Computed values

Crystal	Symmetry	Theory	Remark	Formation energy [eV/atom]
MoPF	No. 187	DFT (LDA)	doubtful: it includes the strain energy of another functional's geometry	-0.72
Ru8SiGe3	No. 187	DFT (PBE)	-	0.04